Calculated properties

- CaSn2Cl6 (Amm2, no. 38): DFT-HSE06 calculated least direct gap 3.65 eV